Calculated properties

compound, symmetry, case, functional, remark, quadrupole coupling eQVzz/h of ¹¹B [MHz], field-gradient asymmetry η, net spin on the atom (in its Voronoi cell) [electrons], net s spin on the atom (in its PAW sphere) [electrons], net p spin on the atom (in its PAW sphere) [electrons]
boron nitride (BN), "F-43m, no. 216", "vacancy–S defect pair (V_B–S_N), charge +1, spin 1/2, about Cs symmetry, nucleus: B with 4 N at 1.55 to 1.58 Å, 1.55 Å from the atom with the most spin, mean of 2 alike", DFT-HSE06, may be spin-contaminated, 0.32, 0.11, -0.003, -0.004, -0.010